Calculated properties

crystal & system & functional & remark & result \\
\hline
N on O's site with added H near the interface of amorphous HfO2 on amorphous InGa3Zn2O8 & 6.4 Å into the amorphous InGa3Zn2O8 from interface 1 & HISS & one site in one model; the passivant doesn't stay bonded at the defect; includes a wider rearrangement of the stack; its depth differs with its charge; the same calculation in HSE06 missed its lab check & transition level above valence band of amorphous InGa3Zn2O8 (+2/0) 1.78 eV \\
Ga-site W with added H close to the a-Al₂O₃/a-InGa₃Zn₂O₈ interface & a-InGa₃Zn₂O₈ side of interface 1, d = 6.3 Å & TASK & one site in one model; the glass itself may hold the carrier; includes a wider rearrangement of the stack; an unsure charge correction; the same calculation in HSE06 missed its lab check & transition level above valence band of amorphous InGa3Zn2O8 (+4/+3) 1.84 eV \\